Computed values

r²SCAN with HSE06 band edges run on diamond cubic Si (No. 227), erbium on a lattice site (ErSi) (remark: not converged with the cell's size; a charge may not be stable; unreliable, as a larger cell changes the relaxation energy greatly; this method missed its lab check on levels) finished: lattice relaxation energy for hole capture by the -1 charge state = 0.23 eV
HISS run on wurtzite GaN (P63mc), Li on Ga's site next to interstitial F, net spin 0 μB at charge -1 and 1 μB at charge -2 (remark: a lower electronic state was found; from an extrapolated curve; such values missed their lab check) finished: Franck–Condon energy EFC in final charge state -2, from the ground-state geometry of initial charge state -1 = 4.83 eV
r2SCAN run on β-Ga2O3, sodium incorporated on the gallium sublattice (NaGa), Ga site type: 6 × O at mean 2.00 Å, spin polarization 1 μB at q = -1 and 0 μB at q = -2 (remark: such values missed their lab check) finished: Franck–Condon energy EFC in final charge state -1, from the ground-state geometry of initial charge state -2 = 0.45 eV, dimensionless Huang–Rhys coupling constant S for the defect relaxing in charge state -1 from its charge -2 geometry = 8.8, effective vibrational energy ħΩ of the charge -1 state along the -1/-2 configuration coordinate = 30 meV, Franck–Condon energy EFC in final charge state -2, from the ground-state geometry of initial charge state -1 = 0.53 eV, dimensionless Huang–Rhys coupling constant S for the defect relaxing in charge state -2 from its charge -1 geometry = 10, effective vibrational energy ħΩ of the charge -2 state along the -1/-2 configuration coordinate = 35 meV
DD-r²SCAN run on α-quartz SiO2, oxygen-site vacancy complexed with magnesium incorporated on the silicon sublattice (VO–MgSi), μ_tot(q = +1) = 1 μB, μ_tot(q = 0) = 0 μB (remark: such values missed their lab check) finished: Franck–Condon energy EFC in final charge state +1, from the ground-state geometry of initial charge state 0 = 1.53 eV, dimensionless Huang–Rhys coupling constant S for the defect relaxing in charge state +1 from its charge 0 geometry = 35, effective vibrational energy ħΩ of the charge +1 state along the +1/0 configuration coordinate = 37 meV, Franck–Condon energy EFC in final charge state 0, from the ground-state geometry of initial charge state +1 = 1.70 eV, dimensionless Huang–Rhys coupling constant S for the defect relaxing in charge state 0 from its charge +1 geometry = 33, effective vibrational energy ħΩ of the charge 0 state along the +1/0 configuration coordinate = 45 meV
DD-r²SCAN run on wurtzite AlN (No. 186), molybdenum incorporated on the aluminum sublattice (MoAl), μ_tot(q = +1) = 2 μB, μ_tot(q = 0) = 1 μB (remark: the spin is unsure; a lower electronic state was found; such values missed their lab check) finished: Franck–Condon energy EFC in final charge state +1, from the ground-state geometry of initial charge state 0 = 0.77 eV, dimensionless Huang–Rhys coupling constant S for the defect relaxing in charge state +1 from its charge 0 geometry = 16, effective vibrational energy ħΩ of the charge +1 state along the +1/0 configuration coordinate = 41 meV, Franck–Condon energy EFC in final charge state 0, from the ground-state geometry of initial charge state +1 = 0.76 eV, dimensionless Huang–Rhys coupling constant S for the defect relaxing in charge state 0 from its charge +1 geometry = 16, effective vibrational energy ħΩ of the charge 0 state along the +1/0 configuration coordinate = 41 meV
DD-r²SCAN run on monoclinic HfO2 (P21/c), W on Hf's site next to a vacancy of O, on the O site with 3 Hf neighbours at a mean 2.08 Å, net spin 2 μB at charge -2 and 1 μB at charge -3 (remark: the spin is unsure; such values missed their lab check) finished: Franck–Condon energy EFC in final charge state -2, from the ground-state geometry of initial charge state -3 = 0.81 eV, dimensionless Huang–Rhys coupling constant S for the defect relaxing in charge state -2 from its charge -3 geometry = 23, effective vibrational energy ħΩ of the charge -2 state along the -2/-3 configuration coordinate = 28 meV, Franck–Condon energy EFC in final charge state -3, from the ground-state geometry of initial charge state -2 = 0.81 eV, dimensionless Huang–Rhys coupling constant S for the defect relaxing in charge state -3 from its charge -2 geometry = 22, effective vibrational energy ħΩ of the charge -3 state along the -2/-3 configuration coordinate = 28 meV
HISS run on 4H-SiC (P63mc), Sc on Si's site next to a vacancy of C, on the hexagonal site of C and the quasi-cubic site of Si, net spin 0 μB at charge -1 and 1 μB at charge -2 (remark: the spin is unsure; a lower electronic state was found; such values missed their lab check) finished: Franck–Condon energy EFC in final charge state -1, from the ground-state geometry of initial charge state -2 = 0.53 eV, dimensionless Huang–Rhys coupling constant S for the defect relaxing in charge state -1 from its charge -2 geometry = 11, effective vibrational energy ħΩ of the charge -1 state along the -1/-2 configuration coordinate = 44 meV, Franck–Condon energy EFC in final charge state -2, from the ground-state geometry of initial charge state -1 = 0.54 eV, dimensionless Huang–Rhys coupling constant S for the defect relaxing in charge state -2 from its charge -1 geometry = 11, effective vibrational energy ħΩ of the charge -2 state along the -1/-2 configuration coordinate = 46 meV